1. W2N [P63/mmc], dilute Si solute: r²SCAN (remark: it replaces W) enthalpy of dissolution per solute atom at saturation 3.04 eV, solute-induced volume change -1.0 Å³ per solute atom
2. Ti8AlC4 [#87], dilute limit of Fe doping: r²SCAN (remark: it replaces Al) enthalpy of dissolution per solute atom at saturation 1.19 eV, solute-induced volume change -2.7 Å³ per solute atom, impurity magnetic moment 3.1 μB
3. B2 FeCo [#221], dilute limit of Sr doping: r²SCAN (remark: it replaces Fe) enthalpy of dissolution per solute atom at saturation 4.94 eV, solute-induced volume change 15.7 Å³ per solute atom, impurity magnetic moment -0.1 μB
4. A15 V3Ge [#223], dilute B_{Ge}: r²SCAN enthalpy of dissolution per solute atom at saturation 1.78 eV, solute-induced volume change -8.0 Å³ per solute atom
5. SrMg4Sn2 [#136], dilute limit of P doping: r²SCAN (remark: it replaces Sn) enthalpy of dissolution per solute atom at saturation 0.94 eV, solute-induced volume change -18.0 Å³ per solute atom
6. Nb5Se4 [#87], dilute limit of Fe doping: r²SCAN (remark: it replaces Nb) enthalpy of dissolution per solute atom at saturation 0.86 eV, solute-induced volume change -4.6 Å³ per solute atom, impurity magnetic moment 2.6 μB
7. Ta3Al2C [#213], dilute limit of S doping: r²SCAN (remark: it replaces C) enthalpy of dissolution per solute atom at saturation 1.07 eV, solute-induced volume change 12.0 Å³ per solute atom
8. δ-FeAl3Si2 [#60], dilute limit of Sb doping: r²SCAN (remark: it replaces Si) enthalpy of dissolution per solute atom at saturation 1.40 eV, solute-induced volume change 10.9 Å³ per solute atom
9. PbOsO3 [#227], dilute limit of Pd doping: r²SCAN (remark: it replaces Pb) enthalpy of dissolution per solute atom at saturation 0.33 eV, solute-induced volume change -2.4 Å³ per solute atom
10. LaMnSi2 [Cmcm], dilute Y solute: r²SCAN (remark: it replaces La) enthalpy of dissolution per solute atom at saturation 0.27 eV, solute-induced volume change -7.8 Å³ per solute atom
11. NbP (niobium phosphide) [#109], dilute limit of S doping: r²SCAN (remark: it replaces P) enthalpy of dissolution per solute atom at saturation -0.04 eV, solute-induced volume change -0.8 Å³ per solute atom
12. Y2C electride [R-3m], dilute Al solute: r²SCAN+rVV10 (remark: it replaces Y) enthalpy of dissolution per solute atom at saturation 1.55 eV, solute-induced volume change -11.8 Å³ per solute atom
13. Mn3Sn2 [#62], dilute limit of Ca doping: r²SCAN (remark: it replaces Mn) enthalpy of dissolution per solute atom at saturation 1.90 eV, solute-induced volume change 25.0 Å³ per solute atom
14. V2AlC MAX phase [P63/mmc], dilute Rh solute: r²SCAN (remark: it replaces Al) enthalpy of dissolution per solute atom at saturation 1.16 eV, solute-induced volume change 0.2 Å³ per solute atom
15. D88 Zr5Si3, dilute limit of Co doping: r²SCAN (remark: it replaces Si) enthalpy of dissolution per solute atom at saturation 1.13 eV, solute-induced volume change -0.9 Å³ per solute atom, impurity magnetic moment 1.4 μB
16. CrB-type tantalum monoboride, dilute limit of Co doping: r²SCAN (remark: it replaces B) enthalpy of dissolution per solute atom at saturation 1.18 eV, solute-induced volume change 7.0 Å³ per solute atom
17. MnCu7 [#225], dilute limit of Sn doping: r²SCAN (remark: it replaces Mn) enthalpy of dissolution per solute atom at saturation 0.21 eV, solute-induced volume change 7.0 Å³ per solute atom
18. V2B3 [Cmcm], dilute Al solute: r²SCAN (remark: it replaces V) enthalpy of dissolution per solute atom at saturation 0.52 eV, solute-induced volume change 0.9 Å³ per solute atom
19. BaAs3 [#12], dilute limit of Sn doping: r²SCAN+rVV10 (remark: it replaces As) enthalpy of dissolution per solute atom at saturation 0.02 eV, solute-induced volume change 5.6 Å³ per solute atom
20. CaNi4Sn2 [#140], dilute limit of Si doping: r²SCAN (remark: it replaces Sn) enthalpy of dissolution per solute atom at saturation 0.52 eV, solute-induced volume change -9.8 Å³ per solute atom
21. La2Ni2In [Pbam], dilute Sn solute: r²SCAN (remark: it replaces In) enthalpy of dissolution per solute atom at saturation 0.28 eV, solute-induced volume change -0.4 Å³ per solute atom
22. TaW [#227], dilute limit of Mn doping: r²SCAN (remark: it replaces Ta) enthalpy of dissolution per solute atom at saturation 0.72 eV, solute-induced volume change -6.6 Å³ per solute atom
23. pyrite-type platinum dibismuthide [#205], dilute limit of Mg doping: r²SCAN+rVV10 (remark: it replaces Bi) enthalpy of dissolution per solute atom at saturation 1.25 eV, solute-induced volume change -4.6 Å³ per solute atom
24. Ti6Ni16Si7 G-phase, dilute limit of Sb doping: r²SCAN (remark: it replaces Ti) enthalpy of dissolution per solute atom at saturation 0.63 eV, solute-induced volume change 7.1 Å³ per solute atom